AlF on Ru(0001)
functional: rev-vdW-DF2
d(Al_ads–Ru_surf), shortest: 2.55 Å
internal Al-F bond length of the adsorbate: 1.66 Å

AlH2(N(CH3)3) adsorbed at the Al-terminated (100) face of RuAl
functional: rev-vdW-DF2
d(Al_ads–Ru_surf), shortest: 2.47 Å
d_min(Al_ads-Al_surf): 2.56 Å
d(H_ads–Al_surf), shortest: 1.87 Å
internal Al-N bond length of the adsorbate: 2.07 Å
internal C-N bond length of the adsorbate: 1.49 Å
internal Al-H bond length of the adsorbate: 1.73 Å